Calculated properties

PdSn2 in F-43m by r2SCAN -> compression modulus 85 GPa
Mg3HfBe2B26 in P-1 by r2SCAN -> compression modulus 177 GPa
Li2CdGeO4 in Pmn21 by r2SCAN -> compression modulus 83 GPa
Sr5O4 in C2/m by r2SCAN+rVV10 -> compression modulus 68 GPa
Pd2Ag in I4/mmm by r2SCAN -> compression modulus 154 GPa
Sc4Ti4N7 in R3m by r2SCAN -> compression modulus 226 GPa
Mg3ZnN in Pm-3m by r2SCAN+rVV10 -> compression modulus 80 GPa
Mg14BeAl in P4/mmm by r2SCAN -> compression modulus 43 GPa
Ba3V4O13 in C2/c by r2SCAN -> compression modulus 45 GPa
Zr11Ge5O32 in P-4 by PBEsol -> compression modulus 213 GPa
ordered Mg0.25Zn0.75O in P-43m by r2SCAN -> compression modulus 143 GPa
KBaSiTe3 in C2/m by r2SCAN -> compression modulus 16 GPa
B6AsP5 in C2 by r2SCAN -> compression modulus 165 GPa
LiBaSrBiSe in P63mc by r2SCAN -> compression modulus 35 GPa
Al7P5Se3 in P3m1 by r2SCAN+rVV10 -> compression modulus 69 GPa
Ti7Rh10Ga3 in P4/mmm by r2SCAN -> compression modulus 212 GPa
Ta16S31 in R3m by r2SCAN -> compression modulus 37 GPa
ScHf2Ti6N11 in C2/m by PBEsol -> compression modulus 227 GPa
Sm3Si2B12 in Cmmm by r2SCAN -> compression modulus 160 GPa
ZnNb35O36 in Pmmm by r2SCAN -> compression modulus 252 GPa
RbTa3Mo6Si18N36 in Amm2 by r2SCAN -> compression modulus 76 GPa
Pd15B2 in P3 by r2SCAN -> compression modulus 178 GPa
Sr8MgAl3Nb4O24 in Pm-3m by r2SCAN -> compression modulus 172 GPa
Ba3Ga2N4 in Pnna by r2SCAN+rVV10 -> compression modulus 84 GPa